PBE gives the (11-20) surface of Ca3SSe2 in P-6m2 (6.1 Å film) an electron affinity of 2.61 eV.